DFT results

| Formula | Symmetry | Theory | Remark | K_0 [GPa] |
|---|---|---|---|---|
| K2CsNbO4 | I-4 | DFT-PBEsol | - | 32 |
| barium gold tin germanide (BaAuSnGe2) | I4mm, #107 | DFT-HSE06 | - | 62 |
| intermetallic Zr4Ta4Ag3Au | I4mm, #107 | PET-OMAD-S (machine-learned potential) | - | 134 |
| iron nickel boride (FeNi3B2) | Fmm2, #42 | DFT-PBEsol | not the ground state | 268 |
| Y4SbP2Se | P2/m | MACE-MPA-0 (machine-learned potential) | - | 76 |
| magnesium lutetium carbide (MgLu3C) | Pm-3m, #221 | DFT-PBEsol | - | 76 |
| sodium mercury bismuth fluoride (NaHgBiF6) | P3, #143 | DFT-PBEsol | - | 82 |
| intermetallic TiTaW4 | Cmmm, #65 | DFT-PBEsol | - | 257 |
| Mg2BC2 | I4/mmm, #139 | rev-vdW-DF2 | - | 107 |
| Ti3SnC | Pm-3m | PET-OMat-S (machine-learned potential) | - | 145 |
| BaMn2PAs | I4mm, #107 | DFT-PBEsol | - | 88 |
| Cd2HgZnTe2SeS | Pmm2, #25 | DFT-PBEsol | - | 49 |
| calcium tin selenide (CaSn2Se3) | P-3m1, #164 | DFT-PBEsol | - | 54 |
| Y2SbTe | R-3m, #166 | PET-MAD-S 1.6 (machine-learned potential) | - | 58 |
| CaMgZn2Al | I-4m2 | DFT-PBEsol | - | 54 |
| intermetallic Zr3Ag3Cu2 | P-62m, #189 | DFT-PBEsol | - | 121 |